Computed values

| compound | space group | method | density of states within about 0.2 eV of the Fermi energy [states/eV per atom] |
|---|---|---|---|
| ordered Sn0.375Si0.125Ge0.5 | Amm2, no. 38 | r2SCAN meta-GGA | 0.050 |